Calculated properties

Crystal	Space group	System	Theory	Result
Pd2Al3	P-3m1	freestanding NW (wire axis ∥ [0001], D = 0.82 nm), modeled as a periodic Al10Pd7 cell of 17 atoms	DFT (r2SCAN)	broken-bond fraction of the ideal bulk-truncated structure (bulk bonds ≤ 3.08 Å) 31 %; ratio of undercoordinated to total atoms Nuc/N_tot for the ideal bulk truncation 82 %
Ni	Fm-3m	free-standing 0.61 nm diameter [110] nanowire, 7 atoms per repeat	DFT (PBEsol)	broken-bond fraction of the ideal bulk-truncated structure (bulk bonds ≤ 2.94 Å) 36 %; ratio of undercoordinated to total atoms Nuc/N_tot for the ideal bulk truncation 86 %
Al3Ir	P63/mmc	freestanding NW (wire axis ∥ [10-10], D = 0.92 nm), modeled as a periodic Al24Ir8 cell of 32 atoms	DFT (r2SCAN)	broken-bond fraction of the ideal bulk-truncated structure (bulk bonds ≤ 3.06 Å) 25 %; ratio of undercoordinated to total atoms Nuc/N_tot for the ideal bulk truncation 75 %
Mo3Si	Pm-3n	free-standing 0.43 nm diameter [110] nanowire, 7 atoms per repeat, as Mo5Si2	DFT (r2SCAN)	broken-bond fraction of the ideal bulk-truncated structure (bulk bonds ≤ 3.28 Å) 62 %; ratio of undercoordinated to total atoms Nuc/N_tot for the ideal bulk truncation 100 %